A surface O atom (bonded to Si, and to Al of the adsorbate; 2.2 Å below the adsorbate-free surface's top heavy atom) beside reacted AlHMe2 (split into C2H6Al (on O) and H (on Si)) on a-SiO2 functionalized with OH at 4.1 groups/nm² (coverage 0.69 per nm²) was studied in r²SCAN on r²SCAN+rVV10 geometries (remark: one small patch, and a learned potential made the glass; the surface is metastable, as it has a lower form; other products may be lower), where its Bader charge of O (ground state) equals -1.63 e and its Bader charge of O (with the core hole, counting its charge) equals -0.91 e.
A chlorine–vacancy defect pair (Cl_O–Vac_O) in α-aluminium oxide (charge +1) was studied in r2SCAN, where its Bader charge of O (one atom 3.6 Å from the defect's centre) equals -1.67 e, its Bader charge of O (one atom 4.0 Å from the defect's centre) equals -1.66 e and its Bader charge of O (one atom 4.1 Å from the defect's centre) equals -1.67 e.
Within r²SCAN on r²SCAN+rVV10 geometries, a surface O atom (bonded to O and 3 Zr; 2.5 Å below the adsorbate-free surface's top heavy atom; O-O 1.48 Å, O-Zr 2.21 to 2.28 Å) beside reacted F2 (split into 2 × F (on Zr)) on clean (-111)-oriented monoclinic ZrO2 surface (coverage 0.75 per nm²) (remark: other products may be lower; less sure, as electrons probably drifted into a level that the hole pulls down) is found to have a Bader charge of O (with the core hole, counting its charge) of -0.46 e.
A tin–oxygen defect pair (Sn_Hf–O_i) in monoclinic hafnium dioxide (charge 0, on the O site with 3 Hf at 2.04 to 2.14 Å, atom: O with 1 O at 1.49 Å and 3 Hf at 2.17 to 2.88 Å, part of the defect) was studied in r2SCAN, where its Bader charge of O (ground state) equals -0.71 e.